First-principles data

According to DFT (PBEsol), Cu-site Au (Au_Cu) in Pb3CuZr5 (P6_3/mcm, no. 193) (substituted fraction x = 1/4) (remark: doubtful: it includes the strain energy of another functional's geometry) has a substitution energy of -0.6 eV.
At the DFT (r2SCAN) level, Ni-site Pt (Pt_Ni) in NiCo2Fe3 (P4/mmm, no. 123) (25% Pt doping) shows a density of states within about 0.4 eV of the Fermi level of 0.579 states/eV per atom, a spin polarisation near the Fermi level of -56.36 %, a net spin moment of the cell of 52.86 μB and a largest spin moment on one atom of 3.128 μB.
At the DFT (PBEsol) level, the (100) surface of InGaAlSb3 (Imm2) (11.1 Å film) shows a surface energy of 0.5 J/m².
According to DFT (r2SCAN), the (0001) face of corundum-type In2O3 (R-3c, no. 167) (9.8 Å thick layer) has a mean distance to the nearest neighbour of 2.081 Å, a distance between the film's outermost nuclei of 7.543 Å and a shortest distance between two atoms of 1.991 Å.
At the revPBE level, the (11-20) face of AlInPSb (R3m, no. 160) (6.4 Å thick layer) (remark: doubtful: it includes the strain energy of another functional's geometry) shows a surface energy of 0.3 J/m².
As measured, AlAs (F-43m) has an ionisation energy of 6 eV. At the DFT (PBEsol) level, the (10-10) surface of wurtzite AlAs (P63mc) (6.9 Å film) shows an ionization potential of 5.4 eV.
At the PET-OMat-S (machine-learned potential) level, In2Ga4AsN5 (Cm) shows an energy of formation of -0.1 eV per atom.
At the DFT (PBEsol) level, a neutral vacancy on the Ti sublattice (V_Ti) (site 3 of 3) in AlTi3O6 (R3, no. 146) (supercell of 40 atoms) shows a mean outward shift of the defect site's first shell of neighbours of 0.123 Å and a largest shift of a host atom of 0.159 Å.
At the r²SCAN+rVV10 level, Bi4Sb2STe8 (C2/m, no. 12) shows a mean electron mass of 0.12 electron masses.
According to DFT (LDA), a film, in (001) orientation, of YN (~12 Å thick, outermost Y replaced by Sc) has a work function of 4.5 eV.
At the DFT (LDA) level, the (100) face of Ca5Ba2 (C2/m, no. 12) (6.6 Å thick layer) shows a work function of 1.5 eV.
At the DFT (LDA) level, a nanosheet of MoPI (P6_3mc, no. 186) (3-layer stack) (remark: doubtful) shows a work function of 3.7 eV.